[r²SCAN+rVV10] BaIn2B2O7 in Cmcm, on the lattice of BaGa2B2O7: calculated VBM–CBM gap = 3.53 eV
[PBEsol0] ZrSiS4 in I41/amd, at 4 GPa: calculated VBM–CBM gap = 3.19 eV
[QSGW] CuPN2 in I-42d, no. 122, -0.8% isotropic strain within the (100) plane: calculated VBM–CBM gap = 3.87 eV
[HSE06] NaCd2InS4 in Amm2, no. 38: calculated VBM–CBM gap = 1.22 eV
[PBEsol+DMFT] TiS2Br2 in C2/m, on the lattice of ZrS2Br2: calculated VBM–CBM gap = 0.93 eV
[PBEsol] In4C3 in R-3m, no. 166: calculated VBM–CBM gap = 0.00 eV
[r2SCAN] ZnN6 in C2, no. 5, under 4 GPa pressure: calculated VBM–CBM gap = 3.24 eV
[PBEsol+D3] K2NiF4-type Ca2GeO4, +1.5% (100) biaxial strain, out-of-plane dimension fixed: calculated VBM–CBM gap = 2.85 eV
[PBEsol+D3(BJ)] C4H8N3O4As in P1, no. 1, using the C4H8N3O4P cell parameters: calculated VBM–CBM gap = 3.46 eV
[HSE06] UV2 in Fd-3m, no. 227: calculated VBM–CBM gap = 0.00 eV
[DD-RSH-CAM] InGaZnO4 in R3m, +1.5% biaxial strain in the (10-10) plane: calculated VBM–CBM gap = 4.13 eV [measured: unstrained InGaZnO4 (R-3m): band gap = 3.5 eV (single crystal)]
[r²SCANh] B2Al2P3Sb in Cm: calculated VBM–CBM gap = 1.20 eV
[HSE06] Ti5Ru3 in Im-3m, no. 229: calculated VBM–CBM gap = 0.00 eV
[HSE06] Ba2ZnMg in Imm2, on the lattice of Ba2ZnAl: calculated VBM–CBM gap = 0.00 eV
[HSE06] InAl2N2As in P3m1, no. 156, using the GaAl2N2As cell parameters: calculated VBM–CBM gap = 0.00 eV
[N12] Mo3Co3Al2 in R32, no. 155: calculated VBM–CBM gap = 0.00 eV